Simulation summary

r2SCAN+rVV10 gives Ca4InSnP2 (Amm2) an elastic constant (C44) of 18.5 GPa, an elastic constant (C55) of 16.0 GPa and an elastic constant (C66) of 16.4 GPa.